Calculated properties

HSE run on ScSrKBr6 [P-31c] finished: calculated band gap = 4.76 eV
r²SCAN run on Ir12MnCr3 [P4/mmm] finished: d ln μ/d ln V of the magnetic moment μ = 2.04, bulk modulus of elasticity = 310 GPa